Simulation summary

Calculations on Ba4Ag2O7 [P21/c] with Boltzmann equation in r2SCAN+U yield a relative contribution of phonon coherences to the lattice thermal conductivity at 300 K (BTE, r2SCAN+U) of 19.74 %, a r2SCAN+U Boltzmann-transport phonon thermal conductivity anisotropy factor (highest/lowest direction) at T = 300 K of 1.35, a r2SCAN+U BTE phonon thermal conductivity κph in the direction of poorest heat conduction at 300 K of 1.51 W/m·K, a mean fractional linewidth ⟨Γ/ω⟩ at T = 300 K from the r2SCAN+U phonon Boltzmann equation of 6.42 % and a directionally averaged κL at 300 K (BTE, r2SCAN+U) of 1.70 W/m·K. Calculations on SrAg4Cd [P-6m2, hexagonal] with r2SCAN, from the Fermi surface yield a ⟨ωp⟩ of 6.15 eV.